First-principles data

(111)-oriented copper with 18.2 × 10¹⁴ sulfur atoms/cm² added to its bare surface, recoil ejection of S from the surface, kick along the outward normal to the S atom, which has 3 S-Cu bonds to the surface and is outermost, 0.66 nm² cell at 0 K, one trajectory after a recoil of 5.235 eV | r²SCAN molecular dynamics | max. S restoring force: 3.45 eV/Å | vertical rise Δz of S at maximum force: 0.70 Å | polar angle of the outgoing velocity as the S comes free: 24 deg | lateral kinetic energy of the S atom as it clears the surface: 0.03 eV | slab kinetic energy as the S atom clears the surface: 0.33 eV | maximum atomic displacement in the slab as the S atom clears the surface: 0.57 Å
(100)-oriented molybdenum with 7.6 × 10¹⁴ sulfur atoms/cm² added to its bare surface, recoil ejection of S from the surface, kick along the outward normal to the S atom, which has 5 S-Mo bonds to the surface and is outermost, 0.79 nm² cell at 0 K, one trajectory after a recoil of 5.938 eV | r²SCAN molecular dynamics | max. S restoring force: 3.24 eV/Å | vertical rise Δz of S at maximum force: 1.06 Å | polar angle of the outgoing velocity as the S comes free: 0 deg | lateral kinetic energy of the S atom as it clears the surface: 0.00 eV | slab kinetic energy as the S atom clears the surface: 0.50 eV | maximum atomic displacement in the slab as the S atom clears the surface: 0.21 Å